First-principles data

With one-shot HSE06 on r2SCAN+rVV10 orbitals and geometries, we obtain for a free-standing (100) film of 4 cation layers cut from polar orthorhombic (Pca21) HfO2 (polar axis c, with 2 H2O taken up on each face per 25 Å² cell) (remark: the same calculation in r2SCAN+rVV10 missed its lab check) a surface energy γ (mean of both faces, relative to the crystal and free H2O at 0 K) of 0.02 J/m^2.

With r2SCAN on r2SCAN+rVV10 geometries, we obtain for a slab model of the tetragonal Hf$_{0.5}$Zr$_{0.5}$O$_{2}$ (101) surface (P42/nmc, free-standing, 5 cation layers) (hkl for a 3.6 × 3.6 × 5.2 Å cell, Hf/Zr planes alternating, +4 O (peroxide) per face per 45 Å²) (remark: not checked against measurements; it may have no barrier to the lower form; only metastable) a surface energy γ (mean of both faces, relative to the crystal and free O2 at 0 K) of 2.05 J/m^2, a formation energy relative to monoclinic P21/c bulk and gas-phase O$_{2}$ at 0 K of 690.1 meV per cation and an unsigned vacuum potential jump ΔV$_{vac}$ between opposite faces of 0.07 eV.

Calculations on a free-standing (001) slab of antipolar orthorhombic (Pbca) ZrO$_{2}$ with 6 cation layers (clean slab, indexed to a 10.1 × 5.3 × 5.1 Å bulk cell) with LDA on r2SCAN+rVV10 geometries (remark: not checked against measurements; it may have no barrier to the lower form; only metastable) yield a surface energy γ (mean of both faces) of 1.93 J/m^2, a relative energy with the bulk monoclinic (P21/c) phase set to zero of 558.6 meV per cation and an unsigned vacuum potential jump ΔV$_{vac}$ between opposite faces of 0.00 eV.

With GGA-PBEsol, we obtain for the (7 -1 1)-oriented surface of Co [Fm-3m] (unreconstructed (100) vicinal) (remark: not checked against measurements) a surface energy γ of 3.04 J/m^2.

With LDA on r2SCAN+rVV10 geometries, we obtain for a free-standing (11-20) film of 8 cation layers cut from hexagonal (P-3m1) La2O3 (indexed on a 3.9 × 3.9 × 6.1 Å cell, with 2 HF taken up on each face per 41 Å² cell) (remark: not checked against measurements) a surface energy γ (mean of both faces, relative to the crystal and free HF at 0 K) of -0.77 J/m^2, a ΔE vs. bulk hexagonal (P-3m1) plus isolated HF at 0 K of -249.1 meV per cation and an integral adsorption energy per HF, starting from the uncovered film (negative for exothermic uptake) of -2.571 eV.

With LDA on r2SCAN+rVV10 geometries, we obtain for a free-standing rock-salt (Fm-3m) AlN(110) slab with 10 cation layers (cell: 2×2, cell area: 46 Å², H$_{2}$O uptake: 2 per face per cell) (remark: the same calculation in r2SCAN+rVV10 missed its lab check) a surface energy γ (mean of both faces, relative to the crystal and free H2O at 0 K) of 0.32 J/m^2 and an integral adsorption energy per H$_{2}$O, starting from the uncovered film (negative for exothermic uptake) of -4.697 eV.

Calculations on a freestanding (100)-oriented cubic fluorite CeO$_{2}$ (Fm-3m) film 6 cation layers thick (biaxial strain ε = -2%, bare surfaces) with PBEsol on r2SCAN+rVV10 geometries (remark: not checked against measurements) yield a surface energy γ (mean of both faces, relative to the equally strained crystal) of 1.64 J/m^2, an energy relative to the bulk cubic (fluorite, Fm-3m) phase without strain of 504.0 meV per cation, an energy of the equally strained crystal that it was cut from relative to the bulk cubic (fluorite, Fm-3m) phase without strain of 21.1 meV per cation and an unsigned vacuum potential jump ΔV$_{vac}$ between opposite faces of 0.00 eV.

With LDA on r2SCAN+rVV10 geometries, we obtain for a substrate-free GeO$_{2}$ film (tetragonal rutile, P42/mnm) with (110) orientation and 4 layers of cations (cell: 2×1, cell area: 36 Å², HF uptake: 2 per face per cell) (remark: not checked against measurements) a surface energy γ (mean of both faces, relative to the crystal and free HF at 0 K) of -0.42 J/m^2, an energy relative to bulk rutile (P42/mnm) and isolated HF at 0 K of -116.9 meV per cation and an integral adsorption energy per HF, starting from the uncovered film (negative for exothermic uptake) of -1.894 eV.

Calculations on an unsupported (001) nanosheet of 3 cation layers taken from the Pbcn polymorph of SnO$_{2}$ (isostructural with α-PbO$_{2}$) (clean slab, indexed to a 4.7 × 5.7 × 5.2 Å bulk cell) with LDA on r2SCAN+rVV10 geometries (remark: not checked against measurements) yield a surface energy γ (mean of both faces) of 1.81 J/m^2, an energy with the rutile-structured bulk (P42/mnm) taken as zero of 1053.8 meV per cation, an E$_{bulk}$(parent crystal) − E$_{bulk}$(rutile, P42/mnm) of 36.8 meV per cation and an unsigned vacuum potential jump ΔV$_{vac}$ between opposite faces of 0.00 eV.